DFT results

Calculations on K2Mn(SO4)2·2H2O in P-1 (r2SCAN+U relaxed structure) with r2SCANh yield a calculated least direct gap of 5.56 eV.